The reaction NH3(g) → NH2* + H* (dissociative adsorption) at facing atoms of two dimer rows (bare Si and bare Si) on clean Si(001)-2×1 (2.36 nm² cell) was studied in RPBE//r²SCAN+rVV10 (remark: not checked against measurements), where its reactant Ead (negative for exothermic adsorption) equals -1.09 eV.